Calculated properties

1. CH2N(CH2)CH2CH2N adsorbed on the Co/Si-terminated CoSi2(110) surface: rev-vdW-DF2 minimum bond length from adsorbed-species carbon to surface cobalt 2.00 Å, minimum bond length from adsorbed-species nitrogen to surface cobalt 2.01 Å, minimum bond length from adsorbed-species carbon to surface silicon 1.97 Å, minimum bond length from adsorbed-species nitrogen to surface silicon 1.76 Å, largest C-N bond length inside the adsorbate 1.48 Å, C–C bond distance in the adsorbate 1.53 Å
2. CO on H-covered Co(0001) (θ_H = 1 ML, fcc hollows), not dissociated, surface concentration 1.19E14 cm-2: RPBE min. d(C–Co), adsorbate C to surface Co 1.99 Å